Calculated properties

## the reaction CH3CH(CH3)NC(CH3)(O)NCH(CH3)CH3* → CH3CH(CH3)NC(CH3)(O)NC(CH3)CH3* + H* on Co(0001)
RPBE//rev-vdW-DF2 results
remark: not checked against measurements
reaction energy (each species adsorbed separately): -0.51 eV

## low-cristobalite SiO₂(101) carrying 4.9 Si-H moieties per nm², reaction Ru(tmm)(CO)3 → Ru(tmm)(CO)2* + CO (Ru(tmm)(CO)3 = tricarbonyl(trimethylenemethane)ruthenium), simulation cell cross-section 1.63 nm²
rev-vdW-DF2//r2SCAN+rVV10 results
remark: not checked against measurements
reaction energy (from the separated reactants to the separated products): 1.35 eV

## reaction Ru(chd)(CO)* → Ru(chd)* + CO* on Ru(10-11), chd: 1,3-cyclohexadiene
r2SCAN+rVV10//rev-vdW-DF2 results
remark: this method puts whole depositions too far uphill
reaction energy (each species adsorbed separately): 0.23 eV

## the reaction CH3CCH* → CH3CC* + H* on Mo(111)
rev-vdW-DF2 results
remark: not checked against measurements
reaction energy (each species adsorbed separately): -0.34 eV

## the reaction Al(CH3CH(CH2)CH3)(Me-amd)* → Al(Me-amd)* + CH3CH(CH2)CH3* on Al/Ni-terminated NiAl(110), Me-amd: N,N'-dimethylacetamidinate
r2SCAN+rVV10//rev-vdW-DF2 results
remark: this method puts whole depositions too far uphill
reaction energy (each species adsorbed separately): 0.56 eV

## the reaction CH* + O* → OH* + C* on Ir(111)
r2SCAN+rVV10//rev-vdW-DF2 results
remark: not checked against measurements
reaction energy (each species adsorbed separately): 0.66 eV

## dimer-reconstructed Si(100)-(2×1) surface with each dimer atom capped by one F, etch step (*Ge)SiF3 + *Ge-F → *Ge + *Ge + SiF4(g) (SiF4 leaving, with a neighbour's F; once the site has reacted with 2 F2; Ge in place of three of the site's Si neighbours), 1.18 nm^2 surface supercell
HSE06-D3(BJ)//r2SCAN+rVV10 with a ωB97M-V cluster correction results
remark: not checked against measurements
reaction energy (to the adsorbed products, before desorption): -0.29 eV

## surface reaction CH₃NCH₂* → CH₃NCH* + H* on the Ni-terminated δ-Ni₂Si(100) surface (axes b < a < c)
RPBE//rev-vdW-DF2 results
remark: not checked against measurements
reaction energy (each species adsorbed separately): 0.12 eV

## the reaction CCCH2O* + O* → CCCHO* + OH* on Cu(111)
r2SCAN+rVV10//rev-vdW-DF2 results
remark: not checked against measurements
reaction energy (each species adsorbed separately): -0.25 eV

## reaction Mo(N(CH3)2)2(NH)* → Mo(N(CH3)2)(NH)* + N(CH3)2* on Mo/N-terminated β-Mo2N(001)
r2SCAN+rVV10//rev-vdW-DF2 results
remark: this method puts whole depositions too far uphill
reaction energy (each species adsorbed separately): 0.15 eV

## amorphous WO₃ slab with a surface OH density of 4.1 per nm², modeling the native oxide on tungsten, reaction O-H* + Hf(OtBu)4 → O-Hf(OtBu)3* + tBuOH (Hf(OtBu)4 = tetrakis(tert-butoxo)hafnium), simulation cell cross-section 1.46 nm²
optB88-vdW//r2SCAN+rVV10 results
remark: not checked against measurements; one patch of a glass that a learned potential made
reaction energy (from the separated reactants to the adsorbed products): -2.31 eV
reaction energy (from the separated reactants to the separated products): -0.91 eV
desorption energy of the gaseous product: 1.40 eV

## the reaction HCl* → Cl* + H* on Si-terminated CoSi2(111) precovered with 2.0 Co(Cp) per nm², 1.49 nm² cell
RPBE//rev-vdW-DF2 results
remark: not checked against measurements
reaction energy (each species adsorbed separately): -0.90 eV